First-principles data

Task: estimate the transition-state theory on optB88-vdW//r2SCAN+rVV10 result for the reaction [C4H9S]* + MoCl5 → Cl* + [C4H9S]MoCl4 at a full inhibitor layer of butanethiol (bound by BuSH + F* → C4H9S* + HF; 4.2 per nm²), less one molecule per cell, on amorphous HfO2 with 6.7 F per nm² (1.19 nm² cell, gas at 10 Pa) (remark: not checked against measurements; from a constrained structure, not a true saddle; one patch of a glass that a learned potential made; the slab has a lower form; the top may be a constrained point on the way into the layer; with estimated vibrations).
Answer: log10 of the net rate per site in s⁻¹, ignoring competing reactions (250 °C) 3.4, log10 of the net rate per site in s⁻¹, ignoring competing reactions (400 °C) 2.4 and log10 of the net rate per site in s⁻¹, ignoring competing reactions (550 °C) 1.7